Computed values

transition state in the aqueous oxidation of the Ge-Ge bond of GeH2(OH)-GeH3 (a cluster model of germanium) by H2O2 with F⁻, 3 further explicit waters, etchant at 1 mol/L, its parts already together, one-step oxidation; at this point: 2 Ge-O bonds form, Ge-Ge breaks, O-O breaks and H transfer by B3LYP-D4/C-PCM -> Ge-Ge bond distance (bond to the leaving group) 2.604 Å, unsigned wavenumber of the imaginary mode 489 cm-1, Ge···O distance for the bond being formed 1.910 Å, angle between the incoming and leaving groups at the reaction center 67 degrees
layered hexagonal (held flat) AlN with Mg on 16.7% of the cation sites and Si on 16.7% of the cation sites, clamped to the wurtzite phase's (0001) plane at -3% biaxial strain, one quasi-random Al32Mg8Si8N48 cell by r²SCAN+rVV10 -> average Bader charge of Al 2.51 e, average Bader charge of Mg 1.69 e, average Bader charge of Si 3.17 e, average Bader charge of N -2.48 e
reaction Ni(CH2CHCH2)(Cp)* → Ni(CH2CCH2)(Cp)* + H* on Ni-terminated δ-Ni2Si(100) (axes b < a < c) precovered with 5.7 CH3 per nm², A = 1.05 nm² by rev-vdW-DF2 (remark: the layer rearranges into a higher form than its reference, and a lower one may exist) -> stretched C-H bond length in the TS geometry (bond breaking) 1.76 Å, ν‡ (magnitude of the imaginary frequency, fixed slab) 792 cm-1, transition-state net Bader charge of the adsorbate -0.23 e, zero-point energy correction to the forward activation energy -0.16 eV
β-silicon carbide, P-vacancy pair (P_Si–V_Si), 3C polytype, charge 0, spin 3/2, about Cs symmetry, nucleus: C with 3 Si at 1.83 to 1.84 Å, 3.38 Å from the atom with the most spin, mean of 2 alike by r²SCAN on HSE06 geometries -> site spin magnetisation (Voronoi-cell integration) 0.656 electrons